Q: What does GGA-PBEsol give for WAg2Ni2 (space group C2/m) (-3% biaxial strain in the (001) plane, other dimensions held)?
A: The density of states within about 0.2 eV of the Fermi level is 0.321 states/eV per atom, the energy relative to the unstrained cell is 39.21 meV/atom and the mean in-plane stress, positive in tension is -16.21 GPa.

Q: What does r²SCAN give for Nb3Co2PdSi3 (space group P3m1)?
A: The density of states within about 0.2 eV of the Fermi level is 0.442 states/eV per atom.

Q: What does rev-vdW-DF2 give for Nb3B4 (space group Immm) (+2.4% biaxial strain in (010), no Poisson relaxation)?
A: The density of states within about 0.2 eV of the Fermi level is 0.308 states/eV per atom.

Task: estimate the r²SCAN result for Cu5S4Te (space group I-4).
Answer: density of states within about 0.2 eV of the Fermi level 0.771 states/eV per atom

Q: What does PBEsol+SOC give for PuRu (space group Pm-3m) (+0.8% uniaxial strain parallel to [110]) (remark: doubtful)?
A: The density of states within about 0.2 eV of the Fermi level is 2.428 states/eV per atom, the largest spin moment on one atom is 4.218 μB and the largest orbital moment on one atom, in size is 1.861 μB.

Task: estimate the WC result for AgPtCuAl5 (space group P4mm) (+0.75% uniaxial strain along [001]).
Answer: density of states within about 0.2 eV of the Fermi level 0.292 states/eV per atom

Task: estimate the GGA-PBEsol result for Co2CuAl4 (space group R-3m).
Answer: density of states within about 0.2 eV of the Fermi level 0.344 states/eV per atom, shear modulus (Hill average) 85.53 GPa, Young's modulus (Hill average) 214.8 GPa, elastic constant C11 279.9 GPa, elastic constant C12 105.2 GPa and elastic constant C13 74.05 GPa

Task: estimate the GGA-PBEsol result for MoCo2B4 (space group Immm).
Answer: density of states within about 0.2 eV of the Fermi level 0.261 states/eV per atom

Task: estimate the r²SCAN result for La2PtLi (space group Pmc2_1).
Answer: density of states within about 0.2 eV of the Fermi level 0.904 states/eV per atom

Q: What does vdW-DF2 give for ZrNb2Mn (space group P4/mmm) (+1.5% uniaxial strain parallel to [110])?
A: The density of states within about 0.2 eV of the Fermi level is 1.041 states/eV per atom, the mean Fermi velocity is 3.408 10⁵ m/s, the energy relative to the unstrained cell is 0.525 meV/atom and the uniaxial stress, positive in tension is 0.720 GPa.

Q: What does GGA-PBEsol give for AuTaS3 (space group Cmcm) (at 16 GPa)?
A: The density of states within about 0.2 eV of the Fermi level is 0.070 states/eV per atom.

Q: What does rev-vdW-DF2 give for Ta2SiSeTe (space group P3m1) (-2% uniaxial strain parallel to [1-100])?
A: The density of states within about 0.2 eV of the Fermi level is 0.265 states/eV per atom, the energy relative to the unstrained cell is 3.604 meV/atom and the uniaxial stress, positive in tension is -2.699 GPa.

Task: estimate the r²SCAN result for NbV4Rh5 (space group P4/mmm) (+2.4% uniaxial strain parallel to [100]).
Answer: density of states within about 0.2 eV of the Fermi level 1.073 states/eV per atom, energy relative to the unstrained cell 7.420 meV/atom and uniaxial stress, positive in tension 6.621 GPa

Task: estimate the LDA result for PtAgSn6 (space group R-3).
Answer: density of states within about 0.2 eV of the Fermi level 0.453 states/eV per atom

Task: estimate the r²SCAN result for Hf3B4 (space group Immm) (at 10 GPa).
Answer: density of states within about 0.2 eV of the Fermi level 0.323 states/eV per atom

Q: What does HSE06 give for Pd3In2Sn3 (space group R-3m) (at 10 GPa)?
A: The density of states within about 0.2 eV of the Fermi level is 0.311 states/eV per atom.